Calculated properties

According to GGA-PBE, rock-salt CsF (Fm3̄m) ((001) in-plane biaxial strain of +2%) has an energy relative to the unstrained cell of 2.195 meV/atom and a mean in-plane stress, positive in tension of 0.747 GPa. At the GGA-PBEsol level, cubic ordered Si₀.₅Sn₀.₅ (F4̄3m) shows an energy of formation of 0.14 eV per atom.